InAl4As3Sb2 (Imm2), (010) surface, 6.3 Å film
functional: DFT (r2SCAN)
ionization potential: 5.07 eV

(100) tetragonal AlSb surface (P4$_2$/mnm, tetragonal), 11.2 Å thick film
functional: DFT-LDA
ionization potential: 5.18 eV
measured: AlSb (phase not stated): ionisation energy = 5.22 eV (photothreshold)